Calculated properties

BaIn2O4 (P21/m, No. 11), antisite Ba on the In sublattice, 2e site (0.35, 0.25, 0.87); DFT-HSE06; transition level above valence band (0/-1) 0.84 eV; transition level below conduction band (0/-1) 2.86 eV
fluorite CaF2, pair made of F-site O and Ca-site Y; PBE0 (remark: the host may rearrange around O_F–Y_Ca(+2)); transition level above valence band (+2/+1) 2.04 eV